Simulation summary

Crystal  Symmetry  Case  Functional  Result
BiThNSe2  P4/nmm  temperature: 600, bands: hse06, carriers: electrons, doping: 19  strained cells' stresses (r2SCAN+rVV10)  longitudinal modulus used as AMSET input 97 GPa
Zr2WN2  I4/mmm, tetragonal  -  r²SCAN  mean atomic volume 12.9 Å3/atom
AlGeSe3  R-3, rhombohedral  carriers: electrons  a model fitted to full electron-phonon transport (PBEsol, on bands fitted to HSE06's)  highest direction-averaged electron power factor (PF), modelled by a fit to full matrix elements 7.7 μW/(cm K²)
GaAsHI  Pmn21, orthorhombic  -  HSE06+D3  calculated min. direct gap 2.39 eV; volumetric mass density 4.69 g/cm3
PtSb2Te5  R-3m  -  HSE  calculated band gap Eg 0.00 eV
K3NiH4Br  P4/nmm, tetragonal  -  r²SCAN  magnetization M 0.00 μ_B/atom
BaPtF4  I4/mcm, tetragonal  -  r2SCAN+rVV10  mean atomic volume 17.3 Å3/atom
AlSi4C4N  Pmc21, orthorhombic  -  r²SCAN  shear modulus 184 GPa; elastic modulus (E) 433 GPa
CdV2O4  I41/a, tetragonal  -  r2SCAN+U  ΔEf -2.20 eV/atom
CaPbCu2SnTe4  F222, orthorhombic  -  r2SCAN+rVV10  magnetization M 0.00 μ_B/atom
Bi2CdSe4  Fd-3m, cubic  -  r²SCAN  magnetization M 0.00 μ_B/atom
Ta3GaAl  Cmmm, orthorhombic  -  r2SCAN+rVV10  ΔEf -0.32 eV/atom
K2HgSnTe4  I-42m, tetragonal  -  r2SCAN+rVV10  mean atomic volume 33.8 Å3/atom
(01-18) LuAgZn2Te4 surface  R3m, rhombohedral  -  r2SCAN+rVV10  specific surface energy 0.51 J/m2
Mg2AlSi2  P-3m1, trigonal  -  r²SCAN  volumetric mass density 2.30 g/cm3; signed distance to the hull of all other phases (positive above) 315 meV per atom; E_coh per atom 3.08 eV/atom; density of states at the Fermi energy 0.44 per eV per atom
LaFeC2  Amm2, orthorhombic  -  r²SCAN  ΔEf -0.21 eV/atom